DFT results

Crystal, System, Theory, Remark, Quadrupole coupling C_Q of ¹⁷O [MHz], Field-gradient asymmetry η
underdense amorphous InGaZnO4 of density 5.24 g/cm³, "O atom (bonded to 1 In and 2 Zn; to 1 In, 2 Ga and 1 Zn without the defect; 2.81 Å from the defect) at an O vacancy (charge 0; the missing O was bonded to 2 In and 2 Zn; nearest metals In at 2.1 Å, In at 2.1 Å, Zn at 2.5 Å, Zn at 2.6 Å and Ga at 3.7 Å)", DFT (r2SCAN), such values missed their lab check; a learned potential made the glass; includes a lasting rearrangement of the glass, 4.29, 0.33